First-principles data

AgCsF6Pt (P312) by PBEsol => elastic stiffness c33 21.77 GPa, elastic stiffness c44 9.23 GPa, ν_H 0.366, v_L (polycrystal) 2.528 km s⁻¹, S-wave velocity of the polycrystalline material 1.161 km s⁻¹, θ_D from the mean sound velocity 141.3 K
Al2CO (P-4m2) by WC (remark: doubtful: it includes the strain energy of another functional's geometry) => formation energy per atom -1.3 eV/atom
ordered Mg0.25Zn0.75S0.75Se0.25 (Cm) by HSE06 => computed bandgap 3.2 eV
BiIn (P4/nmm) by HSE06 => computed bandgap 0.0 eV
L12 Rh3Zr by PBEsol => electronic density of states near the Fermi level (within about 0.2 eV) 0.888 states/eV per atom, mean magnitude of the group velocity on the Fermi surface 4.357 10⁵ m/s, Voigt–Reuss–Hill shear modulus 124.4 GPa, VRH-averaged elastic modulus E 318.1 GPa, elastic stiffness c11 350.2 GPa, elastic stiffness c12 184.3 GPa
Ge2Ta2VZr (I4mm) by r2SCAN (remark: without LO-TO splitting) => maximum zone-center phonon frequency (no LO-TO splitting) 276 1/cm
ordered Ga0.75Al0.25As0.25Sb0.5P0.25 (Pm) by HSE06 => formation energy per atom -0.4 eV/atom
HgPbSn2Te4 (P2/m) by PBEsol (remark: doubtful) => electronic density of states near the Fermi level (within about 0.2 eV) 0.323 states/eV per atom
GeO (P63mc) by LDA (remark: without LO-TO splitting) => maximum zone-center phonon frequency (no LO-TO splitting) 610 1/cm
ordered CaMgSe1.5S0.5 (Amm2) by HSE06 => ρ 3.320 g/cc, mean distance to the closest neighbouring atom 2.596 Å, lattice parameter along the a axis 5.750 Å, lattice parameter b 4.236 Å, length of lattice vector c 16.34 Å, average bond length from S to its 5 closest atoms 2.730 Å
ordered CdSnAsP0.5Sb0.5 (C2) by PET-OMAD-S (machine-learned potential) => S-wave velocity of the polycrystalline material 2.085 km s⁻¹, θ_D from the mean sound velocity 226.7 K
AlInO6W (P-31c), +2% biaxial strain parallel to (0001) by r2SCAN+D3(BJ)-ATM => lowest optical phonon frequency at Γ (imaginary shown as negative) 104.6 1/cm, ε_∞ (isotropic average) 4.680, polarization-averaged long-wavelength refractive index 2.163, Δn (n_e − n_o) -0.139
CCsFO3Sr (P-6m2) by r2SCAN+D4 => lowest optical phonon frequency at Γ (imaginary shown as negative) 91.39 1/cm, ε_∞ (isotropic average) 2.455, polarization-averaged long-wavelength refractive index 1.567, Δn (n_e − n_o) -0.098
antifluorite K2S by GW (G₀W₀@PBE) => computed bandgap 4.3 eV
RbLiZnS2 (C2/c), +4.5% biaxial strain in the (100) plane by HISS => computed direct band gap 3.961 eV
Na2Se4SiZn (I-4) by PBEsol => elastic stiffness c44 16.94 GPa
CsKPRb (F-43m) by r2SCAN => formation energy per atom -0.3 eV/atom
ordered LaAl0.5Ga0.5O3 (R-3) by PBEsol (remark: without LO-TO splitting) => maximum zone-center phonon frequency (no LO-TO splitting) 729 1/cm
IrCu2 (P-3m1) by HSE06 => formation energy per atom 0.1 eV/atom
AgAl7Ca2 (P4mm) by PBEsol (remark: without LO-TO splitting) => maximum zone-center phonon frequency (no LO-TO splitting) 406 1/cm
AlLa3Y2 (P4/mmm) by PBEsol => formation energy per atom -0.1 eV/atom
Ag2BaTe2 (I4/mmm) by PBEsol => elastic stiffness c33 79.94 GPa, elastic stiffness c44 11.49 GPa, ν_H 0.343, v_L (polycrystal) 3.091 km s⁻¹, S-wave velocity of the polycrystalline material 1.509 km s⁻¹, θ_D from the mean sound velocity 166.6 K
ordered In0.5Ga0.5As0.75Sb0.25 (Amm2) by PBEsol => compression modulus 56 GPa
Cl4SSe3Y4 (Fmm2), under +0.75% shear between [100] and [001] by PET-MAD-S 1.6+D3(BJ) (machine-learned potential) (remark: without LO-TO splitting) => maximum zone-center phonon frequency (no LO-TO splitting) 276 1/cm
B2BaCPt2 (I4/mmm) by AM05 (remark: doubtful: it includes the strain energy of another functional's geometry) => formation energy per atom -0.4 eV/atom
PtTiY (P4/nmm), at the lattice parameters of YScPt by r2SCAN => mean distance to the closest neighbouring atom 2.777 Å, average of the 4 shortest interatomic distances from the Ti site 2.615 Å
LiMnNaScSe4 (P2/m) by PBEsol => net magnetic moment μ 0.5 Bohr magnetons per atom
AuLiMgSe2 (Pccm) by DD-RSH-CAM => computed direct band gap 3.979 eV
V2MoIr (Fm-3m) by r2SCAN (remark: without LO-TO splitting) => maximum zone-center phonon frequency (no LO-TO splitting) 230 1/cm
CuInPd2 (Fm-3m) by r2SCAN => volume 15 Å3/atom
ordered BeSnP1.5As0.5 (C2), -2.4% biaxial strain parallel to (001) by PBEsol (remark: doubtful) => ε_∞ (isotropic average) 11.85, polarization-averaged long-wavelength refractive index 3.443
Pt2Se4Te2Ti (P-3m1), +1% uniaxial deformation along [11-20] by r2SCAN+D3(BJ) (remark: without LO-TO splitting) => maximum zone-center phonon frequency (no LO-TO splitting) 275 1/cm